DFT results

crystal & space group & system & experimental value & method & remark & result \\
\hline
VCr$_{2}$Te$_{4}$(001) & C2/m, #12 & 6.1 Å slab & - & DFT (PBE) & - & E$_{vac}$ − E$_{F}$ 4.74 eV \\
RuO2 & P42/mnm & (100) surface, 11.2 Å film & RuO2 (P42/mnm): work function 4.8 eV & DFT (PBEsol) & - & E$_{vac}$ − E$_{F}$ 5.69 eV \\
demicheleite-(I) (bismuth sulfoiodide) & - & neutral I antisite on the Bi site (IBi), pure-element reservoirs, 24-atom supercell & - & MACE-MPA-0+D3(BJ) (machine-learned potential) & - & E$_{f}$ 2.44 eV \\
Zr$_{3}$GeO$_{8}$ & I-42m, #121 & neutral vacant Zr site (VZr) (8-fold site), 24-site supercell & - & DFT (PBE) & - & highest spin magnetic moment among all atomic sites 0.348 μB \\
WMoS2Te2 & - & sheet & - & r2SCAN meta-GGA & doubtful & electron affinity (EA) 4.78 eV \\
Ni$_{3}$CoSi$_{8}$ & C2/m, #12 & Pt-on-Ni substitution (PtNi) (site 2 of 2), 1 of 9 replaced & - & DFT-LDA & - & substitutional energy 0.14 eV \\
Al2BP3 & Pm & - & - & PW91 & doubtful: it includes the strain energy of another functional's geometry & formation energy from the elements -0.39 eV atom⁻¹ \\
D019 SnMg$_{3}$ & - & - & - & MACE-MPA-0 (machine-learned potential) & - & B$_{0}$ 42 GPa \\